Calculated properties

| Compound | Case | Functional | Remark | E_seg relative to a substitutional site in bulk Rh (negative if bound) [eV] |
|---|---|---|---|---|
| F at the Σ11 (113)[1-10] symmetric tilt grain boundary of fcc Rh | substituting on the most compressed Rh site, one solute atom per 0.84 nm² | r²SCAN | this method missed its lab check | -0.15 |